Computed values

crystal, symmetry, theory, result
tritin tetroxide (Sn₃O₄), P2₁/c, r2SCAN+rVV10, wavenumber of the lowest-lying optical phonon at the Brillouin zone centre (negative if imaginary) 77.19 1/cm
Mg₃Rb₂SiAs₄, C222, DFT-PBEsol, CBM effective mass 0.20 mₑ
Ti4MoCu3, P4mm, hybrid DFT (HSE06), elastic stiffness constant C33 190.7 GPa; elastic stiffness constant C44 68.46 GPa; Poisson's ratio from the Hill-averaged bulk and shear moduli 0.339; isotropic aggregate VP 5.611 km s⁻¹; transverse wave speed cT in a polycrystalline solid 2.768 km s⁻¹; θD^el 378.0 K
Mo₂Ti, P4/nmm, PET-MAD-S 1.6 (machine-learned potential), G_VRH 71.44 GPa; VRH-averaged elastic modulus E 184.9 GPa; elastic stiffness constant C11 280.9 GPa; elastic stiffness constant C12 89.92 GPa; elastic stiffness constant C13 101.3 GPa; elastic stiffness constant C33 211.7 GPa